Task: estimate the optB88-vdW result for Cs$_3$TlF$_4$ (R3m) (ε$_{biax}$ = +2% in the (0001) plane, all other strains zero).
Answer: strain-induced change in total energy 3.892 meV per atom and mean biaxial stress (tension positive) 1.213 GPa

Q: What does DFT (PBEsol) give for Mg$_2$SO (Cmmm) (shear strain of +3.6% between the [010] and [100] directions)?
A: The strain-induced change in total energy is 0.827 meV per atom and the shear stress is 0.434 GPa.